DFT results

A carbon atom occupying an oxygen lattice site (CO) in beta-Ga2O3 (threefold (two tetrahedral Ga neighbors) O site, charge -1, 1 unpaired electron, no free-carrier scattering, averaged over directions) was studied in r2SCAN + T-matrix and Boltzmann transport (remark: this method missed its lab check on dopants that give free carriers; the defect's scattering is probably a little low; leaves out scattering by the defect's spin or reorientation), where its critical defect concentration for a 10% drop in κ_L at room temperature equals 2e+20 per cm³.

Within harmonic transition-state theory on optB88-vdW//rev-vdW-DF2, the reaction Ir(C2H4)2(Cp)* + O* → Ir(cyclo[CCHCHCHCH])(C2H4)2* + OH* on Ir(100) (remark: the same calculation in rev-vdW-DF2 missed its lab check on barriers; an adsorbate's ring lies on the surface, and has nearly left its metal; DFT didn't follow the whole path) is found to have a common logarithm of the rate constant of the back reaction in s⁻¹ per site, at 300 °C and unit coverages of -17.2.

An osmium atom occupying a hafnium lattice site (OsHf) in monoclinic HfO2 (charge -1, spin 1/2, about C1 symmetry, nucleus: Hf with 7 O at 2.05 to 2.23 Å, 3.16 Å from the atom with the most spin) was studied in DD-PBE0 on HSE06 geometries, where its Voronoi spin population of the atom equals 0.000 electrons.

Within optB88-vdW//rev-vdW-DF2, the reaction N2H4* + I* → NH2NH* + HI* on Mo/N-terminated β-Mo2N(001) (remark: the same calculation in rev-vdW-DF2 missed its lab check) is found to have a reaction barrier referenced to the separately adsorbed reactants of 1.99 eV.

an O vacancy holding one H in amorphous In-Sn oxide (In:Sn = 1:1) (charge -1, with H bonded to Sn at 1.78 Å, and 2.33 Å from the nearest O) was studied in r²SCAN (remark: a learned potential made the glass; this method's wavenumbers just missed their lab check), where its highest harmonic wavenumber of H equals 1641 1/cm and its Bader charge of H equals -0.45 e.

An ordered monolayer of the carboxylic acid C5H10O2 (R-COOH → RCOO* + ½ H2, R = butyl) on bare CoSi2(111), ending in a Si-Co-Si trilayer was studied in r2SCAN+rVV10 on rev-vdW-DF2 geometries (remark: this kind of calculation missed its lab check; at one density or more, includes a rearrangement of the surface), where its optimal packing density among 3.28, 4.1 and 5.47 (lowest energy per molecule) equals 4.10 molecules/nm².

Within ωB97X-D3(BJ), the gas-phase reaction Ta(CH3O)2Cl3 + CH3OH → Ta(CH3O)3Cl2 + HCl is found to have a S(products) − S(reactants) at 298 K and 1 bar of -16.2 J/(mol K) and a ZPE correction to ΔH_rxn of -11.0 kJ mol⁻¹.

the reaction SiH3Cl* → SiH2Cl* + H* on Si-terminated PtSi(011) (axes b < a < c) precovered with 4.4 PF3 per nm² (1.58 nm² cell) was studied in rev-vdW-DF2 (remark: this method missed its lab check on clean surfaces' barriers; the layer has a lower arrangement that the search missed; counts from the reactant's rearranged layer; the search may have missed a lower arrangement of the layer; any barrier to entering the layer is left out), where its apparent activation energy relative to the gas-phase reactant equals -0.18 eV.

Within ωB97M-V//r2SCAN+rVV10, the reaction Hf(NMe2)3* + F* + Ga(NMe2)3(g) → Hf(NMe2)4* + GaF(NMe2)2(g) at a top Hf atom (originally bonded to 6 F) on glassy HfOF2 (1.39 nm² cell) (remark: not checked against measurements; one site of one small amorphous model) is found to have a reaction energy of the ligand's uptake of 0.81 eV.

Within r²SCAN, Be migration by the vacancy mechanism in NiAl (Pm-3m) (on Al's site, paired with a vacancy of Al) is found to have a q_Bader(Be) at the transition state of 1.43 e, a μ(Be) at the transition state of 0 Bohr magnetons, a relaxation volume ΔV_rel at the transition state of -5.5 Å³, a shortest Be-Ni interatomic distance at the saddle point of 2.36 Å and a shortest Be-Al interatomic distance at the saddle point of 2.80 Å.

Within r2SCAN with semicore states, an In atom (bonded to 6 O at 2.09 to 2.33 Å) in amorphous InGaZnO_x (In/Ga/Zn molar ratio 1/4/1) (defect-free, quenched sample 5) (remark: such values missed their lab check, which had only other elements; a learned potential made the glass; the sign means little, as η is near 1) is found to have a ¹¹⁵In nuclear quadrupole coupling constant (C_Q) of -177 MHz.

Ti on C's site at the 90° Shockley partial in cubic C (Fd-3m) (Burgers vector 1/6⟨112⟩, line along ⟨110⟩, glide plane (111), core structure: glide set, with the double-period reconstruction, one defect per 10.1 Å of line) was studied in r²SCAN, where its nearest-neighbour distance of Ti in the bulk, charge state 0 equals 1.80 Å, its Löwdin charge of Ti in the bulk, charge state 0 equals 0.89 e and its ΔV_rel (bulk, q = 0) equals 11.4 Å³.

perovskite-type SrTiO3 in which bismuth replaces 2 of the strontium atoms and scandium replaces 2 of the titanium atoms in 8 formula units (one quasi-random cell, stress-free, space group Cc, pseudocubic axes a ≤ b ≤ c) was studied in LDA (remark: not checked against measurements; the cell is polar, so this may be a frozen ferroelectric's response; omits the quantum motion that keeps real SrTiO3 non-polar; includes local shifts around the defects), where its polarization P from ionic displacements and formal charges equals 29.0 μC cm⁻².

the reaction Ru(C6H6)(tmm)* → Ru(C6H6)* + tmm* on Ru(0001) precovered with 7.5 NH per nm² (1.59 nm² cell, tmm: trimethylenemethane) was studied in rev-vdW-DF2 (remark: this method missed its lab check on clean surfaces' barriers; the layer has a lower arrangement that the search missed; the barrier may be too high, as the path starts above the reactants' lowest state), where its intrinsic activation energy of the surface step, from the adsorbed reactant equals 2.13 eV and its apparent activation energy relative to the gas-phase reactant equals 1.24 eV.

One triplet O2 molecule in amorphous SiOₓ with x = 1.75 (modelled as Si40O70) (at one cell's lowest site, centred 3.26 Å from the nearest atom of the undisturbed glass, closest contact O to O 3.21 Å) was studied in r2SCAN+rVV10 (remark: not checked against measurements; the glass is a bond-switching model; the search can miss sites where the gas takes an electron or reacts), where its ΔE_sol (free gas → dissolved state, negative if exothermic) equals -0.30 eV and its vibrational zero-point contribution to the solution energy E_sol equals 0.02 eV.

A Br atom (bonded to H, and to Zr of the surface) of intact adsorbed HBr on bare m-ZrO2(-111) surface (coverage 0.75 per nm²) was studied in r2SCAN ΔSCF on r2SCAN+rVV10 geometries (remark: its lab check passed, but had no case like this; at best metastable, as a reacted form is lower), where its Br 3d5/2 core-level binding energy (CLBE, from the surface's pre-adsorption vacuum level, aligned to one measured peak) equals 76.76 eV.